Calculated properties

At the HSE06 level, Ga3AuMg2 (Pmm2) shows a computed bandgap energy of 0.00 eV.

According to HSE06+D3(BJ), elemental sulfur (C2221) has a computed bandgap energy of 2.70 eV. In experiments on S (native sulfur, Fddd), the band gap is 2.6 eV (approximate).